Calculated properties

| Formula | Symmetry | Method | Result |
|---|---|---|---|
| NaCuTe | P4/nmm | HSE06 hybrid DFT | theoretical direct band gap 1.68 eV |
| Cd₂Pt₃ | I4/mmm | r2SCAN meta-GGA | average volume per atom 16.6 Å3/atom |
| Al₂Ti₅CN₂ | R3m | r2SCAN meta-GGA | heat of formation -1.24 eV atom⁻¹ |
| TlICl₄ | I4/mcm | r2SCAN meta-GGA | modulus of rigidity 5 GPa; modulus of elasticity 12 GPa |